Calculated properties

InAl2As2Sb [Imm2] | GW (G₀W₀@PBEsol) | calculated direct gap E_g,dir 1.178 eV